GGA-PBEsol run on BaPbZr2O6 (barium lead zirconium oxide) (P4/mmm), +0.8% uniaxial strain along [001] (remark: doubtful) finished: conduction-band effective mass = 0.90 m₀
r²SCAN run on Zn2SSe (P3m1) finished: conduction-band effective mass = 0.16 m₀
PBE+D3(BJ) run on Sb2SSeI2 (Pmn2_1), -2% biaxial strain in the (001) plane finished: conduction-band effective mass = 0.28 m₀
GGA-PBEsol run on Y2Sc2InGa2N7 (Imm2), +2% biaxial strain in the (010) plane finished: conduction-band effective mass = 0.36 m₀
GGA-PBEsol run on ScAl5N6 (scandium aluminum nitride) (P3m1) finished: conduction-band effective mass = 1.01 m₀
r2SCAN+rVV10 run on BiY3O4Se2 (Amm2), +1% biaxial strain in the (010) plane, other dimensions held finished: conduction-band effective mass = 0.93 m₀
GGA-PBEsol run on Ti2N2O (Cmc2_1) finished: conduction-band effective mass = 0.91 m₀
GGA-PBEsol run on BaAl2HfO6 (barium aluminum hafnium oxide) (P4/mmm), at 10 GPa finished: conduction-band effective mass = 0.50 m₀
GGA-PBE run on CsLuHf2O6 (Pmm2) finished: conduction-band effective mass = 0.48 m₀
r²SCAN run on Cu2AlGaO4 (Imm2) finished: conduction-band effective mass = 0.57 m₀
GGA-PBE run on MgZn7O8 (R3m), -1.5% biaxial strain in the (10-10) plane, other dimensions held finished: conduction-band effective mass = 0.16 m₀
DFT-LDA run on Sr3ZrHfTiO9 (Amm2), -1.5% biaxial strain in the (100) plane finished: conduction-band effective mass = 0.61 m₀
GGA-PBE run on ordered SrS0.25Se0.75 (R-3m), +0.5% uniaxial strain along [11-20] (remark: doubtful) finished: conduction-band effective mass = 0.40 m₀
PBEsol+D3(BJ) run on LaSO (Cmce), +1.5% uniaxial strain along [100] finished: conduction-band effective mass = 0.64 m₀
GGA-PBEsol run on ordered Hf0.75Zr0.25O2 (Pmm2), -0.8% biaxial strain in the (100) plane finished: conduction-band effective mass = 0.80 m₀
GGA-PBE run on ordered CsCl0.5Br0.5 (P4mm), -1.5% biaxial strain in the (001) plane, other dimensions held finished: conduction-band effective mass = 0.34 m₀